Computed values

| Compound | Symmetry | Case | Functional | Remark | Result |
|---|---|---|---|---|---|
| monoclinic hafnium dioxide | No. 14 | nearest-neighbor Si$_{\mathrm{Hf}}$–Sn$_{\mathrm{Hf}}$ pair, charge 0, C1 symmetry, local vibrational mode: the 2nd highest of 3 | RPBE at r2SCAN's lattice | its lab check passed, but had no case like this; may lie within the host's longitudinal optical band | harmonic frequency ω 820 cm-1 |
| β-Si3N4 | P63/m | Hf on Si's site next to Mg on Si's site, charge -2, C1 but nearly Cs symmetry, local vibrational mode: the 3rd highest of 4, mostly of atoms other than the defect's Mg | RPBE at r2SCAN's lattice | may lie within the host's longitudinal optical band | harmonic frequency ω 1174 cm-1 |
| diamond cubic Si | Fd-3m | C on Si's site next to interstitial Co, charge 0, C2v symmetry, local vibrational mode: the 2nd highest of 3 found about its light atoms | RPBE at r2SCAN's lattice | further local modes may be missing | harmonic frequency calculated in the 64-atom host supercell with one k-point 604 cm-1 |
| α-cristobalite SiO$_{2}$(101) at a coverage of 4.9 NH$_{2}$ nm⁻² | - | band of the Hf-N stretch of N bonded to two C and Hf (mixed with the rock of CH3 bonded to C; rock of CH3 bonded to N; 2 modes per cell) at the reacting site after the step N-H* + Hf(NEtMe)4 → N-Hf(NEtMe)3* + HNEtMe, computational cell 1.6 nm² in area | GGA-PBEsol | such values missed their lab check in r2SCAN+rVV10; one of several forms of this termination; the product may have lower forms | intensity-weighted band centre (harmonic) 552 cm-1 |